Calculated properties

When RuCp2 adsorbed on amorphous Si3N4 with 4.3 NH2 and 4.3 NH per nm² (molecular adsorbate, areal density 0.86 nm⁻²) is calculated with r2SCAN+rVV10 (remark: one small patch, and a learned potential made the glass; the surface is metastable, as it has a lower form), the deformation energy of the surface is 0.02 eV, the deformation energy of the adsorbate is 0.01 eV, the interaction energy of the deformed adsorbate and surface is -0.81 eV and the nonlocal dispersion term of the adsorption energy is -0.47 eV. We ran B3LYP-D4/C-PCM on the aqueous cleavage of the Ge-Si bond of Ge(OSiH3)2(SiH3)-SiH3 (a cluster model of SiGe under its native oxide) by water (direct pathway with no adduct intermediate, in pure water, 3 extra water molecules treated explicitly) (remark: this method missed its lab check; ωB97M-V's barriers for Ge and SiGe are far above those from measured etch rates) and found that its Gibbs energy rise at 25 °C (between the two points that set ωB97M-V's barrier) is 170.8 kJ/mol.